Calculated properties

Task: estimate the r2SCAN meta-GGA result for neutral nitrogen at an interstitial site in cubic LaAg5 in F-43m, #216 (24-site supercell).
Answer: electronic density of states near the Fermi level (within about 0.4 eV) 0.435 states/eV per atom

Task: estimate the PBEsol+D3(BJ) result for a two-dimensional structure of monoclinic InGaSe3 in C2/m, #12 (1L).
Answer: electron affinity χ 4.89 eV

Task: estimate the MS2 result for orthorhombic VMoGe4 in Cmmm, #65.
Answer: theoretical band-gap energy 0.00 eV

Task: estimate the GAM result for Hf2NiGe2 in C2/m (remark: doubtful: it includes the strain energy of another functional's geometry).
Answer: formation energy per atom -0.67 eV/atom